FeIr₃ (space group #65) by r2SCAN -> mean atomic volume 13.8 Å^3/atom